Simulation summary

r²SCAN+rVV10//rev-vdW-DF2 run on reaction Ru(acac)2(CO)2* + H* → Ru(acac)(CO)2* + Hacac* on Al-terminated RuAl(100), Hacac: acetylacetone (enol), acac: acetylacetonate (remark: this method puts whole depositions too far uphill) finished: energy of reaction with all species adsorbed separately = -1.62 eV
r²SCAN+rVV10//rev-vdW-DF2 run on CH₂CHCH₂* + O* → CH₂CHCH* + OH* on Ir(100) (remark: not checked against measurements) finished: energy of reaction with all species adsorbed separately = -0.58 eV
rev-vdW-DF2 run on AlH₂(CH₃)(ads) → AlH₂(ads) + CH₃(ads) on NiAl(100) with Al termination (remark: this method puts whole depositions too far uphill) finished: energy of reaction with all species adsorbed separately = -0.07 eV
HSE06-D3(BJ)//r²SCAN+rVV10 with a ωB97M-V cluster correction run on F-terminated Ge(111) (one F per surface Ge atom), etch step (*Ge)3GeF + H(g) → (*Ge)2GeHF + *Ge• (H• breaking the Ge-Ge back bond), supercell cross-section 1.25 nm² (remark: not checked against measurements; a structure isn't fully relaxed; its electronic state is in doubt) finished: reaction energy from separated reactants to product = -1.03 eV
rev-vdW-DF2//r²SCAN+rVV10 run on H-terminated Si(100)-(2×1) (one H per dimer atom), etch step H(g) → H (on the site's neighbour Si), with the surface's Si-Si parted (the first reaction of H• near the Si-Si back bond of (*Si)2(*SiH)SiH; biaxially strained by +2%), supercell cross-section 1.23 nm² (remark: not checked against measurements) finished: reaction energy from separated reactants to product = -1.13 eV
optB88-vdW//rev-vdW-DF2 run on reaction AlH(CH₃)₂* → AlH(CH₃)* + CH₃* on Al-terminated Al₃Ti(110) precovered with 3.6 N(CH₃)₂ per nm², cell cross-section 1.4 nm^2 (remark: this method puts whole depositions too far uphill; the layer rearranges into a higher form than its reference, and a lower one may exist; an adsorbed state may be short-lived; it may split as it lands) finished: energy of reaction with all species adsorbed separately = -0.38 eV
PBE0-D3(BJ) on r²SCAN+rVV10 geometries run on non-crystalline InGaZnO₄, reaction In-O + HBr → In-Br + H-O of one molecule with one In-O bond, one site picked for a low TS, d(In–O) = 2.19 Å, CN(attacked In) = 6 O, CN(leaving O) = 1 Zn + 3 In, angles to the bond at O = 93°, 98°, 128° (remark: the same calculation in r2SCAN+rVV10 missed its lab check on reaction energies; a learned potential made the glass; other bonds change too; the search is unsure in glasses with a metal; the molecule falls apart with no barrier; the attacked bond doesn't fully break) finished: E(product) − E(empty glass) − E(free molecule) = -0.03 eV
optB88-vdW//rev-vdW-DF2 run on I abstraction from ZrI₄* by adsorbed Al(N(CH₃)₂)3, giving Al(N(CH₃)₂)3I* and ZrI₃*, on D023-structured ZrAl₃(110) with Al termination (remark: this method puts whole depositions too far uphill) finished: energy of reaction with all species adsorbed separately = 0.64 eV
RPBE//rev-vdW-DF2 run on the reaction CH3CH2CH3* → CH3CHCH3* + H* on Al/Cu-terminated θ-CuAl2(101) (remark: not checked against measurements) finished: energy of reaction with all species adsorbed separately = 0.50 eV
HSE06-D3(BJ)//r²SCAN+rVV10 with a ωB97M-V cluster correction run on α-cristobalite SiO₂(101) surface with 4.9 single silanol groups/nm², reaction O-AlEt(OH)* + H2O → O-Al(OH)2* + C2H6 (co-reactant's ligand exchange; following O-H* + AlEt3 → O-AlEt2* + C2H6 and then O-AlEt2* + H2O → O-AlEt(OH)* + C2H6; the grafted Al is bonded to one O and one OH of the surface), slab area 1.63 nm² per cell (remark: not checked against measurements) finished: energy of reaction ΔEr (reactants and products both separated) = -1.53 eV, ΔE_rxn from separated reactants to products still adsorbed on the surface = -1.81 eV, desorption energy of the gas-phase product = 0.29 eV
optB88-vdW//rev-vdW-DF2 run on elementary step SiF₃N(CH₃)₂* → N(CH₃)₂* + SiF₃* over silicon-terminated ZrSi₂(021) indexed with c < a < b (remark: not checked against measurements) finished: energy of reaction with all species adsorbed separately = -1.08 eV
RPBE//rev-vdW-DF2 run on reaction NO* → N* + O* on Al/Cu-terminated η2-CuAl(001) (axes b < c < a) (remark: not checked against measurements) finished: energy of reaction with all species adsorbed separately = -2.47 eV